Crystal, Space group, Case, Theory, Result
SbSe2, C2/m, -2% biaxial strain in the (001) plane, HSE06+D3, lattice constant a 15.88 Å; lattice constant b 3.966 Å; lattice constant c 12.44 Å; density 5.694 g/cm³; mean distance to the nearest neighbour 2.501 Å; shortest distance from Se to its first shell of neighbours 2.347 Å
Fe2Al9, P21/c, -, DFT (r2SCAN), lattice constant a 6.093 Å; lattice constant b 6.306 Å; lattice constant c 8.590 Å; density 3.583 g/cm³; mean distance to the nearest neighbour 2.410 Å; β of the conventional cell 95.24 °
La₂Pd₂Au₃, "C2/m, no. 12", "(010) biaxial strain, ε = -1.5%", DFT (r2SCAN), lattice constant a 9.924 Å; lattice constant b 4.487 Å; lattice constant c 7.169 Å; density 11.95 g/cm³; mean distance to the nearest neighbour 2.848 Å; shortest distance from Au to its first shell of neighbours 2.808 Å
La₃Se₄, "R-3m, no. 166", -, r²SCAN+rVV10, lattice constant a 4.385 Å; lattice constant c 39.67 Å; density 5.524 g/cm³; mean distance to the nearest neighbour 2.962 Å
LiSc₂BiO₆, "R3, no. 146", "R3 ordering, 100% unlike pairs", hybrid DFT (HSE06), lattice constant a 5.360 Å; lattice constant c 14.56 Å; density 5.523 g/cm³; mean distance to the nearest neighbour 2.058 Å
CoPtIr₂Ge₂Si₆, "Pm, no. 6", "(001) biaxial strain, ε = -2%", DFT (r2SCAN), lattice constant a 6.885 Å; lattice constant b 3.863 Å; lattice constant c 7.236 Å; density 8.747 g/cm³; mean distance to the nearest neighbour 2.371 Å; shortest distance from Ge to its first shell of neighbours 2.391 Å
Ta₉Cu, "Cmmm, no. 65", -, DFT (r2SCAN), lattice constant a 3.352 Å; lattice constant b 4.603 Å; lattice constant c 22.71 Å; density 16.03 g/cm³; mean distance to the nearest neighbour 2.786 Å; shortest distance from Ta to its first shell of neighbours 2.656 Å
K₂HfHF₅, "Amm2, no. 38", external pressure of 8 GPa, hybrid DFT (HSE06), lattice constant a 3.267 Å; lattice constant b 10.68 Å; lattice constant c 6.253 Å; density 5.371 g/cm³; mean distance to the nearest neighbour 2.169 Å; shortest distance from F to its first shell of neighbours 2.051 Å